Computed values

We ran PBE0-D3(BJ) on the gas-phase reaction SiF3(NHtBu) → SiF3(NH2) + Me2C=CH2 and found that its magnitude of the transition state's imaginary frequency is 1376 cm-1, its C-H distance in the transition state (breaking bond) is 1.232 Å, its N-C distance in the transition state (breaking bond) is 2.353 Å and its N-H distance in the transition state (forming bond) is 1.569 Å.

We ran PBE0-D3(BJ) on the gas-phase reaction Rh(Me-amd)(CO)2 + NH3 → Rh(NH2)(CO)2 + HMe-amd (Me-amd: N,N'-dimethylacetamidinato) and found that its magnitude of the transition state's imaginary frequency is 998 cm-1, its N-H distance in the transition state (breaking bond) is 1.266 Å, its Rh-N distance in the transition state (breaking bond) is 3.254 Å, its N-H distance in the transition state (forming bond) is 1.282 Å and its Rh-N distance in the transition state (forming bond) is 2.087 Å.

When the gas-phase reaction cyclo[C(CH(CH3)2)CH2CH2C(CH3)CHCH] → cyclo[C(C(CH3)2)CH2CHC(CH3)CHCH] + H2 is calculated with PBE0-D3(BJ), the magnitude of the transition state's imaginary frequency is 2775 cm-1, the shortest C-H distance in the transition state (breaking bond) is 1.523 Å, the longest C-H distance in the transition state (breaking bond) is 1.528 Å and the H-H distance in the transition state (forming bond) is 1.01 Å.

When the gas-phase reaction Ti(NHEt)(NMe2)3 → TiH(NMe2)3 + HN=CHMe is calculated with PBE0-D3(BJ), the magnitude of the transition state's imaginary frequency is 84 cm-1, the C-H distance in the transition state (breaking bond) is 2.236 Å, the Ti-N distance in the transition state (breaking bond) is 2.265 Å and the Ti-H distance in the transition state (forming bond) is 1.768 Å.

When the gas-phase reaction Ir(EtCp)(cod) + H2O → Ir(OH)(cod) + EtCpH (cod: 1,5-cyclooctadiene) is calculated with PBE0-D3(BJ), the magnitude of the transition state's imaginary frequency is 903 cm-1, the O-H distance in the transition state (breaking bond) is 1.339 Å, the Ir-C distance in the transition state (breaking bond) is 3.197 Å, the C-H distance in the transition state (forming bond) is 1.281 Å and the Ir-O distance in the transition state (forming bond) is 2.037 Å.

When the gas-phase reaction TaMe5 + H2O → TaMe4(OH) + CH4 is calculated with PBE0-D3(BJ), the magnitude of the transition state's imaginary frequency is 1077 cm-1, the O-H distance in the transition state (breaking bond) is 1.174 Å, the Ta-C distance in the transition state (breaking bond) is 2.431 Å, the C-H distance in the transition state (forming bond) is 1.436 Å and the Ta-O distance in the transition state (forming bond) is 2.175 Å.

We ran PBE0-D3(BJ) on the gas-phase reaction Zr(nBu)(NMe2)3 → ZrH(NMe2)3 + C4H8 (C4H8: 1-butene) and found that its magnitude of the transition state's imaginary frequency is 272 cm-1, its C-H distance in the transition state (breaking bond) is 1.840 Å, its Zr-C distance in the transition state (breaking bond) is 2.591 Å and its Zr-H distance in the transition state (forming bond) is 1.916 Å.

We ran PBE0-D3(BJ) on the gas-phase reaction Mo(NEt2)4 → Mo(NHEt)(NEt2)3 + C2H4 and found that its magnitude of the transition state's imaginary frequency is 591 cm-1, its C-H distance in the transition state (breaking bond) is 1.784 Å, its N-C distance in the transition state (breaking bond) is 1.542 Å and its N-H distance in the transition state (forming bond) is 1.120 Å.

When the gas-phase reaction SbH2(SMe) → SbH + MeSH is calculated with PBE0-D3(BJ), the magnitude of the transition state's imaginary frequency is 577 cm-1, the Sb-H distance in the transition state (breaking bond) is 1.977 Å, the Sb-S distance in the transition state (breaking bond) is 2.611 Å and the S-H distance in the transition state (forming bond) is 1.528 Å.

We ran PBE0-D3(BJ) on the gas-phase reaction ZrCp2Cl2 + HF → ZrCp2FCl + HCl and found that its magnitude of the transition state's imaginary frequency is 171 cm-1, its F-H distance in the transition state (breaking bond) is 1.112 Å, its Zr-Cl distance in the transition state (breaking bond) is 3.094 Å, its Cl-H distance in the transition state (forming bond) is 1.565 Å and its Zr-F distance in the transition state (forming bond) is 2.173 Å.

When the gas-phase reaction GaMe2(iBu) → GaHMe2 + Me2C=CH2 is calculated with PBE0-D3(BJ), the magnitude of the transition state's imaginary frequency is 688 cm-1, the C-H distance in the transition state (breaking bond) is 1.698 Å, the Ga-C distance in the transition state (breaking bond) is 2.140 Å and the Ga-H distance in the transition state (forming bond) is 1.671 Å.

When the gas-phase reaction In(OtBu) → In(OH) + Me2C=CH2 is calculated with PBE0-D3(BJ), the magnitude of the transition state's imaginary frequency is 1823 cm-1, the C-H distance in the transition state (breaking bond) is 1.459 Å, the O-C distance in the transition state (breaking bond) is 1.799 Å and the O-H distance in the transition state (forming bond) is 1.189 Å.

When the gas-phase reaction Al(iPr)3 + H2O → Al(iPr)2(OH) + C3H8 is calculated with PBE0-D3(BJ), the magnitude of the transition state's imaginary frequency is 1095 cm-1, the O-H distance in the transition state (breaking bond) is 1.153 Å, the Al-C distance in the transition state (breaking bond) is 2.131 Å, the C-H distance in the transition state (forming bond) is 1.542 Å and the Al-O distance in the transition state (forming bond) is 1.917 Å.

When the gas-phase reaction RuBr3 + SiH4 → RuHBr2 + SiH3Br is calculated with PBE0-D3(BJ), the magnitude of the transition state's imaginary frequency is 485 cm-1, the Si-H distance in the transition state (breaking bond) is 2.207 Å, the Ru-Br distance in the transition state (breaking bond) is 2.498 Å, the Ru-H distance in the transition state (forming bond) is 1.608 Å and the Br-Si distance in the transition state (forming bond) is 2.537 Å.

We ran PBE0-D3(BJ) on the gas-phase reaction Ti(NMe2)3(OMe) → TiH(NMe2)3 + HCHO and found that its magnitude of the transition state's imaginary frequency is 122 cm-1, its C-H distance in the transition state (breaking bond) is 1.956 Å, its Ti-O distance in the transition state (breaking bond) is 2.972 Å and its Ti-H distance in the transition state (forming bond) is 1.780 Å.

When the gas-phase reaction Mg(OMe)2 + H2O → Mg(OH)(OMe) + MeOH is calculated with PBE0-D3(BJ), the magnitude of the transition state's imaginary frequency is 791 cm-1, the O-H distance in the transition state (breaking bond) is 1.201 Å, the Mg-O distance in the transition state (breaking bond) is 1.930 Å, the O-H distance in the transition state (forming bond) is 1.225 Å and the Mg-O distance in the transition state (forming bond) is 1.960 Å.

When the gas-phase reaction SiBr(CH3)3 → Si(CH2)(CH3)2 + HBr is calculated with PBE0-D3(BJ), the magnitude of the transition state's imaginary frequency is 165 cm-1, the C-H distance in the transition state (breaking bond) is 1.653 Å, the Si-Br distance in the transition state (breaking bond) is 3.593 Å and the Br-H distance in the transition state (forming bond) is 1.584 Å.

When the gas-phase reaction GaMe2(NHEt) → GaMe2(NH2) + C2H4 is calculated with PBE0-D3(BJ), the magnitude of the transition state's imaginary frequency is 780 cm-1, the C-H distance in the transition state (breaking bond) is 1.784 Å, the N-C distance in the transition state (breaking bond) is 1.551 Å and the N-H distance in the transition state (forming bond) is 1.124 Å.

We ran PBE0-D3(BJ) on the gas-phase reaction Ga(iPr-amd)3 + H2O → Ga(OH)(iPr-amd)2 + HiPr-amd (iPr-amd: N,N'-diisopropylacetamidinato) and found that its magnitude of the transition state's imaginary frequency is 131 cm-1, its O-H distance in the transition state (breaking bond) is 0.986 Å, its Ga-N distance in the transition state (breaking bond) is 2.947 Å, its N-H distance in the transition state (forming bond) is 1.756 Å and its Ga-O distance in the transition state (forming bond) is 2.652 Å.

When the gas-phase reaction CH3CH(CH3)NH2 → CH3CHCH2 + NH3 is calculated with PBE0-D3(BJ), the magnitude of the transition state's imaginary frequency is 920 cm-1, the C-H distance in the transition state (breaking bond) is 1.78 Å, the C-N distance in the transition state (breaking bond) is 1.577 Å and the N-H distance in the transition state (forming bond) is 1.12 Å.

We ran PBE0-D3(BJ) on the gas-phase reaction Ir(C5Me5)(CO)2 + NH3 → Ir(NH2)(CO)2 + C5Me5H and found that its magnitude of the transition state's imaginary frequency is 389 cm-1, its N-H distance in the transition state (breaking bond) is 1.519 Å, its Ir-C distance in the transition state (breaking bond) is 3.241 Å, its C-H distance in the transition state (forming bond) is 1.219 Å and its Ir-N distance in the transition state (forming bond) is 2.064 Å.

We ran PBE0-D3(BJ) on the gas-phase reaction SiH2(NMe2)2 + H2O → SiH(NMe2)2(OH) + H2 and found that its magnitude of the transition state's imaginary frequency is 1172 cm-1, its O-H distance in the transition state (breaking bond) is 1.170 Å, its Si-H distance in the transition state (breaking bond) is 1.748 Å, its H-H distance in the transition state (forming bond) is 1.075 Å and its Si-O distance in the transition state (forming bond) is 1.877 Å.

We ran PBE0-D3(BJ) on the gas-phase reaction NbI5 + H2O → NbI4(OH) + HI and found that its magnitude of the transition state's imaginary frequency is 643 cm-1, its O-H distance in the transition state (breaking bond) is 1.428 Å, its Nb-I distance in the transition state (breaking bond) is 3.413 Å, its I-H distance in the transition state (forming bond) is 1.755 Å and its Nb-O distance in the transition state (forming bond) is 2.014 Å.

When the gas-phase reaction Zr(NiPr2)(OMe)3 → Zr(NHiPr)(OMe)3 + propene is calculated with PBE0-D3(BJ), the magnitude of the transition state's imaginary frequency is 940 cm-1, the C-H distance in the transition state (breaking bond) is 1.721 Å, the N-C distance in the transition state (breaking bond) is 1.553 Å and the N-H distance in the transition state (forming bond) is 1.145 Å.

When the gas-phase reaction AuMe3(PMe3) + H2O → AuMe2(OH)(PMe3) + CH4 is calculated with PBE0-D3(BJ), the magnitude of the transition state's imaginary frequency is 672 cm-1, the O-H distance in the transition state (breaking bond) is 1.485 Å, the Au-C distance in the transition state (breaking bond) is 2.456 Å, the C-H distance in the transition state (forming bond) is 1.240 Å and the Au-O distance in the transition state (forming bond) is 2.610 Å.

We ran PBE0-D3(BJ) on the gas-phase reaction Ti(OMe)4 + H2S → Ti(OMe)3(SH) + MeOH and found that its magnitude of the transition state's imaginary frequency is 849 cm-1, its S-H distance in the transition state (breaking bond) is 1.585 Å, its Ti-O distance in the transition state (breaking bond) is 1.958 Å, its O-H distance in the transition state (forming bond) is 1.248 Å and its Ti-S distance in the transition state (forming bond) is 2.877 Å.

We ran PBE0-D3(BJ) on the gas-phase reaction CoCl2 + H2 → CoHCl + HCl and found that its magnitude of the transition state's imaginary frequency is 148 cm-1, its H-H distance in the transition state (breaking bond) is 1.656 Å, its Co-Cl distance in the transition state (breaking bond) is 2.579 Å, its Cl-H distance in the transition state (forming bond) is 1.329 Å and its Co-H distance in the transition state (forming bond) is 1.600 Å.

When the gas-phase reaction BH2(NEtMe) → BH + HNEtMe is calculated with PBE0-D3(BJ), the magnitude of the transition state's imaginary frequency is 1417 cm-1, the B-H distance in the transition state (breaking bond) is 1.463 Å, the B-N distance in the transition state (breaking bond) is 1.520 Å and the N-H distance in the transition state (forming bond) is 1.180 Å.

We ran PBE0-D3(BJ) on the gas-phase reaction WF4 + NH3 → WF3(NH2) + HF and found that its magnitude of the transition state's imaginary frequency is 158 cm-1, its N-H distance in the transition state (breaking bond) is 1.650 Å, its W-F distance in the transition state (breaking bond) is 2.672 Å, its F-H distance in the transition state (forming bond) is 0.969 Å and its W-N distance in the transition state (forming bond) is 2.008 Å.

When the gas-phase reaction TeH(NHtBu) → Te + tBuNH2 is calculated with PBE0-D3(BJ), the magnitude of the transition state's imaginary frequency is 1493 cm-1, the Te-H distance in the transition state (breaking bond) is 1.746 Å, the Te-N distance in the transition state (breaking bond) is 2.173 Å and the N-H distance in the transition state (forming bond) is 1.506 Å.

We ran PBE0-D3(BJ) on the gas-phase reaction SnMe3(NMe2) → SnHMe3 + MeN=CH2 and found that its magnitude of the transition state's imaginary frequency is 842 cm-1, its C-H distance in the transition state (breaking bond) is 1.438 Å, its Sn-N distance in the transition state (breaking bond) is 2.497 Å and its Sn-H distance in the transition state (forming bond) is 1.957 Å.

We ran PBE0-D3(BJ) on the gas-phase reaction SiH3N(CH3)2 → SiHN(CH3)2 + H2 and found that its magnitude of the transition state's imaginary frequency is 1230 cm-1, its shortest Si-H distance in the transition state (breaking bond) is 1.523 Å, its longest Si-H distance in the transition state (breaking bond) is 1.685 Å and its H-H distance in the transition state (forming bond) is 1.17 Å.